{"formula": "Nb (niobium metal)", "xc": "PBEsol", "remark": "doubtful", "density of electronic states g(E) within roughly 0.4 eV on either side of the Fermi level [states/eV per atom]": 1.389}
{"formula": "Ag2F", "sg": "P-3m1", "case": "O substituting for F, 1 in 9", "xc": "r2SCAN", "density of electronic states g(E) within roughly 0.4 eV on either side of the Fermi level [states/eV per atom]": 0.110}